DFT results

Task: estimate the GLLB-SC result for Cu3NbSe2S2 (space group Cmm2) (biaxial ε∥ = -0.5%, (001) plane) (remark: doubtful).
Answer: conduction-band effective mass 1.13 mₑ

Task: estimate the DFT (PBEsol) result for HfZr2TiO8 (space group P2/m) (biaxial ε∥ = -1%, (001) plane).
Answer: strain energy 2.227 meV/atom and mean biaxial stress (tension positive) -2.965 GPa